{"compound": "Ga0.25In0.75P/Al0.625In0.375As heterojunction, pseudomorphic on InP(110)", "method": "HSE06 + SOC", "conduction band offset (second layer relative to the first layer) [eV]": 0.397, "valence band offset (first layer relative to the second layer) [eV]": -0.100, "theoretical band gap of the first layer [eV]": 1.262, "theoretical band gap of the second layer [eV]": 1.559}
{"compound": "Ag2SeO4(001) contacted by VH2(111)", "method": "r2SCAN+rVV10 with HSE06 band edges", "remark": "this method failed a lab check: a barrier's change between two metals on one substrate", "Schottky barrier height for electrons [eV]": 0.15, "Schottky barrier height for holes [eV]": 1.88}
{"compound": "PtP2(100) contacted by LaMg3(100)", "method": "r2SCAN+rVV10 with HSE06 band edges", "remark": "this method failed a lab check: a barrier's change between two metals on one substrate", "Schottky barrier height for electrons [eV]": 1.16, "Schottky barrier height for holes [eV]": 0.60}
{"compound": "CuAlSe2(110)/ZnSe(110)", "method": "r2SCAN+rVV10 with dielectric-dependent hybrid r2SCAN band edges", "valence band offset (film relative to the substrate) [eV]": 0.58}
{"compound": "Cmcm CaTi2O4(001) on Pnma Nb2C(100)", "method": "r2SCAN+rVV10", "W_sep [J m-2]": 3.53, "shortest nearest-neighbor distance across the interface [Å]": 2.13, "Φ(film) − Φ(substrate) [eV]": -0.61}
{"compound": "film of CuAu(101) on GaN(11−20)", "method": "r2SCAN+rVV10 with HSE06 band edges", "Schottky barrier height for electrons [eV]": 1.51}
{"compound": "Bi12SiO20(110) covered by Cu(110)", "method": "r2SCAN+rVV10", "shortest nearest-neighbor distance across the interface [Å]": 1.92, "interface dipole barrier [eV]": 0.54}
{"compound": "monoclinic HfO2(10-1) covered by ZnO(10-10)", "method": "r2SCAN+rVV10", "W_sep [J m-2]": 1.83, "shortest nearest-neighbor distance across the interface [Å]": 1.99, "interface dipole barrier [eV]": -0.39}
{"compound": "ZrS2/WSeTe van der Waals heterostructure", "method": "HSE06 with r2SCAN's spin-orbit shift", "remark": "unreliable, as it has next to no gap", "theoretical band gap of the bottom layer [eV]": 1.493, "theoretical band gap of the top layer [eV]": 1.981}
{"compound": "tetragonal PbTiO3(210)/Nb2Se9(001)", "method": "r2SCAN+rVV10 with HSE06 band edges", "valence band offset (film relative to the substrate) [eV]": 0.02, "conduction band offset (film relative to the substrate) [eV]": 1.39}
{"compound": "TiSi(110) covered by K(100)", "method": "r2SCAN+rVV10", "W_sep [J m-2]": 0.87, "shortest nearest-neighbor distance across the interface [Å]": 3.19, "Φ(film) − Φ(substrate) [eV]": -1.88}
{"compound": "CdO(100)/rhombohedral InSe(0001)", "method": "r2SCAN+rVV10 with HSE06 band edges", "valence band offset (film relative to the substrate) [eV]": 0.24, "conduction band offset (film relative to the substrate) [eV]": 0.00}
{"compound": "Zn0.9375Mg0.0625O/Mg0.25Cd0.125Zn0.625O heterojunction, pseudomorphic on ZnO(0001)", "method": "HSE06 + SOC", "conduction band offset (second layer relative to the first layer) [eV]": -0.084, "theoretical band gap of the first layer [eV]": 2.606, "theoretical band gap of the second layer [eV]": 2.680}
{"compound": "β-Ga0.5Al1.5O3/β-AlGaO3 heterojunction, pseudomorphic on β-Ga0.5Al1.5O3(−201)", "method": "a dielectric-dependent hybrid + SOC", "remark": "this method failed a lab check: barrier for holes", "valence band offset (first layer relative to the second layer) [eV]": -0.170}
{"compound": "CaP(10-10)/TlSbTe2(0001)", "method": "r2SCAN+rVV10 with HSE06 band edges", "valence band offset (film relative to the substrate) [eV]": -0.22}
{"compound": "Im-3m Fe(100) on P63/m Si3N4(10-10)", "method": "r2SCAN+rVV10 with HSE06 band edges", "remark": "this method failed a lab check: a barrier's change between two metals on one substrate", "Schottky barrier height for electrons [eV]": 3.65, "Schottky barrier height for holes [eV]": 2.14}